Calculated properties

* reaction 3/2 ScCp2Cl(g) + 11/2 SiH2I2(g) → ScSi(s) + 1/2 ScCl3(g) + 2 SiHI3(g) + 5/2 SiI2(g) + 15/2 C2H2(g) + 9/2 H2(g): ωB97M(2) with measured sublimation enthalpies and rev-vdW-DF2's formation energy of the solid (remark: the same calculation in ωB97M-V missed its lab check) enthalpy change of the reaction at 298 K 20.43 eV
* a-GaZnO (Ga:Zn = 1:5), O atom (bonded to 1 Ga and 2 Zn; 2.86 Å from the defect) at interstitial H (charge -1; as H on metal; nearest metals Zn at 1.7 Å, Zn at 1.7 Å, Ga at 2.9 Å, Zn at 3.2 Å and Zn at 3.2 Å): LAK on r2SCAN geometries (remark: such values missed their lab check; a learned potential made the glass; usually not the lowest form at this charge) ¹⁷O quadrupolar coupling constant C_Q 4.33 MHz
* CH3OH adsorbed on Ir(211) precovered with 1.6 acac per nm², 1.82 nm² cell, acac: acetylacetonate: rev-vdW-DF2 (remark: the layer has a lower arrangement that the search missed; the search may have missed a lower arrangement of the layer) adsorbate net charge from Bader charge analysis 0.10 e, ΔΦ (after minus before adsorption) 0.01 eV, highest harmonic vibrational frequency of the adsorbate 3034 cm⁻¹
* InP [F-43m], In on P's site at the P core of the 30° Shockley partial, Burgers vector 1/6⟨112⟩, line along ⟨110⟩, glide plane (111), core structure: glide set, with its core atoms paired along the line, one defect per 16.7 Å of line: r2SCAN (remark: not checked against measurements) (0/-1) transition level above the bulk valence band maximum for the defect at the dislocation core 0.79 eV, charge transition level ε(+1/0) in the bulk, relative to the VBM 0.49 eV, charge transition level ε(0/-1) in the bulk, relative to the VBM 0.75 eV
* Al(N(CH3)2)3 adsorbed on Al/Ni-terminated NiAl(110) precovered with 21.9 Ni per nm², 1.64 nm² cell: RPBE//rev-vdW-DF2 (remark: the same calculation in rev-vdW-DF2 missed its lab check on clean surfaces; may include the slab's own magnetism; the program warned about an electronic state) chemisorption or physisorption energy (negative if bound) -1.52 eV, E_ads − E_ads(clean surface), positive if weaker -0.77 eV
* beta-Ga₂O₃, complex of Al at the Ga position and Ti at the Ga position, charge 0, spin 1/2, on the Ga site with 6 O at a mean 2.00 Å and the Ga site with 6 O at a mean 2.00 Å, about C1 symmetry, nucleus: Ti with 6 O at 1.96 to 2.15 Å, part of the defect and with the most spin: r2SCAN on HSE06 geometries Voronoi spin population of the atom 0.885 electrons
* Ir_i in amorphous Nb₂O₅, charge +1, Fermi level at mid-gap, mean over cells' lowest sites: DD-PBE0 on r2SCAN geometries (remark: not checked against measurements; a learned potential made the glass; the glass settled further in some cells) solution energy referenced to the isolated Ir atom -5.24 eV
* a-InZnO (In:Zn = 1:3), O atom (bonded to 1 In and 4 Zn; to 1 In and 3 Zn without the defect; 3.64 Å from the defect) at an O vacancy holding one H (charge -1; as H on metal; the missing O was bonded to 2 In and 2 Zn; nearest metals Zn at 1.9 Å, In at 1.9 Å, Zn at 2.1 Å, In at 2.4 Å and Zn at 2.7 Å): r2SCAN (remark: such values missed their lab check; a learned potential made the glass; it may ionize in a larger cell; metals trap two of the electrons, and in HSE06 such forms are almost never as stable as charge +1) ¹⁷O quadrupolar coupling constant C_Q 2.24 MHz, electric field gradient asymmetry parameter 0.77
* wurtzite AlN [P63mc], vacancy of Al next to a vacancy of N, net spin 0 μB at charge 0 and 1 μB at charge -1: r2SCAN mass-weighted displacement ΔQ between charge states 0 and -1 3.16 amu^½ Å, largest single-atom relaxation between charge states 0 and -1 0.44 Å
* reaction Ni(Me-amd)2(g) + 8 H2O(g) → Ni(s) + 4 CO2(g) + 4 HCN(g) + 15 H2(g), Me-amd: N,N'-dimethylacetamidinate: optB88-vdW//rev-vdW-DF2 (remark: this method missed its lab check, putting depositions too far uphill) reaction energy from total electronic energies 9.66 eV, Δ_rG at 200 °C, p_i = 1 bar for every gas -1.62 eV, Δ_rG at 300 °C, p_i = 1 bar for every gas -3.32 eV, Δ_rG at 400 °C, p_i = 1 bar for every gas -5.07 eV
* ScPtGa [No. 62], (100) top surface, current along [010], single crystal with fully diffuse surfaces: r2SCAN + a Boltzmann size-effect model (remark: not checked against measurements; its bulk resistivity comes from a calculation that missed its lab check) 295 K resistivity of a 5 nm-thick film 37.8 μΩ·cm, 295 K resistivity of a 10 nm-thick film 32.6 μΩ·cm, 295 K resistivity of a 20 nm-thick film 29.9 μΩ·cm
* HfZrO₄ [No. 7], complex of Y at the Zr position and a missing O atom, polar orthorhombic phase, Hf and Zr in alternate (001) planes, charge 0, spin 1/2, on the O site with 1 Hf and 2 Zr at a mean 2.11 Å, about C1 symmetry, nucleus: O with 2 Zr at 2.06 to 2.28 Å and 2 Hf at 2.13 to 2.25 Å, 5.48 Å from the atom with the most spin: PBEsol on HSE06 geometries isotropic ¹⁷O HFCC -9.61 MHz, uniaxial hyperfine constant b of the oxygen-17 nucleus (A∥ = a + 2b) -1.71 MHz, electric quadrupole interaction constant eQV_zz/h of O-17 -1.06 MHz, Voronoi spin population of the atom 0.011 electrons
* wurtzite ZnO [P63mc], Sb on Zn's site, net spin 1 μB at charge +2 and 0 μB at charge +1: r2SCAN (remark: one charge is never the lowest (negative U); such barriers missed their lab check, and real ones can be far lower) classical barrier for electron capture at charge state +2 (configuration-coordinate diagram) 0.02 eV, Marcus barrier height for electron trapping at the defect with charge +2 0.01 eV, classical hole-capture energy barrier from the crossing of the configuration-coordinate curves, initial charge +1 0.03 eV, ΔE_b for h⁺ capture (Marcus), initial charge state +1 0.02 eV
* bare RuO2(110), ordered monolayer of the sulfonic acid C6H6O3S (R-SO3H → RSO3* + H*, R = phenyl, H* on a surface anion), 5.1 molecules per nm², 2 per cell: r2SCAN+rVV10 on rev-vdW-DF2 geometries (remark: this kind of calculation missed its lab check; r2SCAN+rVV10's magnetism here may be an artefact; such changes were mostly too negative; not every molecule is bonded to the surface; without spin, though the layer may be magnetic) work function change upon coating 0.87 eV
* reaction MoCp(CO)2(NO)* + O* → Mo(cyclo[CCHCHCHCH])(CO)2(NO)* + OH* on Mo(321): harmonic transition-state theory on rev-vdW-DF2 (remark: this method missed its lab check on barriers; an adsorbate's ring lies on the surface, and has nearly left its metal) common logarithm of the rate constant of the back reaction in s⁻¹ per site, at 300 °C and unit coverages -2.2
* the aqueous cleavage of the Si-Ge bond of Si(OH)F2-GeH3 (a cluster model of SiGe) by HF2⁻, 3 further explicit waters, etchant at 1 mol/L, associative path: r2SCAN-D4/SMD//B3LYP-D4 (remark: this method missed its lab check) Gibbs free energy of INT4 relative to the separated reactants (bond broken, new group on the centre) at 25 °C -12.5 kJ/mol, ΔG of the product complex vs. separated reactants (25 °C) -120.7 kJ/mol
* OsAl [No. 221], vacancy-assisted Li migration, on Os's site, paired with a vacancy of Os: RPBE on r2SCAN geometries (remark: the same calculation in r2SCAN missed its lab check; an upper bound) diffusion activation energy at constant vacancy concentration 2.51 eV
* CH₃NCH₂ adsorbed on an aluminum-terminated Al₃Ti(110) slab precovered with 8.6 carbon atoms per nm², 1.4 nm² cell: rev-vdW-DF2 (remark: this method missed its lab check on clean surfaces; the surface itself rearranges; the layer rearranges into a lower form than its reference; the layer has a lower arrangement that the search missed; may include a further rebuilding of the surface) chemisorption or physisorption energy (negative if bound) -2.69 eV
* an extra Mn atom in organosilicate glass (SiCOH) with one methyl group to each Si, charge 0, mean over cells' lowest sites: r2SCAN (remark: this method missed its lab check; the glass is a bond-switching model) d_NN of Mn 1.69 Å
* a-InGaO (In:Ga = 1:2), H atom (of a hydroxyl; nearest O at 0.995 and 1.69 Å; its O has Ga at 1.97 Å (which has 4 O), In at 2.21 Å (6 O), In at 2.42 Å (6 O)) at interstitial H (charge +1; as a hydroxyl; nearest metals Ga at 2.3 Å, In at 2.6 Å, In at 2.6 Å, Ga at 2.7 Å and Ga at 2.7 Å): LAK on r2SCAN geometries (remark: such values missed their lab check, which had only other elements; a learned potential made the glass) quadrupolar coupling C_Q(²H) 0.198 MHz, electric field gradient asymmetry parameter 0.04
* MgAl₂O₄ spinel, Ta at an interstitial site: HSE06 (remark: a lower state may be missing; spin-orbit coupling matters here, and is left out; less sure for a partly filled d or f shell; an unsure finite-size correction; the host's gap may be too narrow; this method missed its lab check) transition level (5+/4+) above E_v 2.63 eV, transition level (5+/4+) below E_c 4.56 eV
* tetragonal (P42/nmc) Hf0.5Zr0.5O2 with Y on 12.5% of the cation sites and W on 6.25% of the cation sites, stress-free, one quasi-random Hf13Zr13Y4W2O64 cell: PBEsol (remark: the same calculation in r2SCAN+rVV10 missed its lab check; the tetragonal cell is distorted, and is tetragonal only on average) E − E_Pca2_1 -8.4 meV per formula unit
* WN [No. 221], Cl interstitial migration, at rest Cl takes a site of N and pushes that atom out, at the highest saddle for diffusion in three dimensions, Cl next to 3 N and 2 W: r2SCAN (remark: rough, from a coarse k-mesh) relaxation volume ΔV_rel 9.5 Å3
* antiparallel GaSe-type AlSe/SnS₂ heterobilayer (AlSe on top) in AbC/AccA stacking, sites lettered from the bottom, anions in capitals, strained to a common lattice: rev-vdW-DF2 (remark: not checked against measurements) valence band maximum with respect to the top-surface vacuum level -6.005 eV, energy of the conduction band bottom with the top-side vacuum level set to zero -5.341 eV